First-principles data

Compound  Case  Method  Remark  Result
Sn on Zn's site near the interface of amorphous Al2O3 on amorphous InGaZn4O7  0.3 Å into the amorphous Al2O3 from interface 2, at a site bonded to 3 O  r2SCAN  one site in one model; the same calculation in HSE06 missed its lab check  (+2/0) charge transition level above the VBM of amorphous InGaZn4O7 1.01 eV
interstitial In near the interface of amorphous HfO2 on amorphous InGaZn4O7  0.4 Å into the amorphous HfO2 from interface 1, bonded to 4 O at charge +3, bonded to 3 O at charge +1  r2SCAN  one site in one model; one charge is only metastable; includes a wider rearrangement of the stack; the defect moves or rebonds away from this site; not converged with the cell's size; its depth differs with its charge; the same calculation in HSE06 missed its lab check  (+3/+2) charge transition level above the VBM of amorphous InGaZn4O7 3.06 eV; (+3/+1) charge transition level above the VBM of amorphous InGaZn4O7 2.43 eV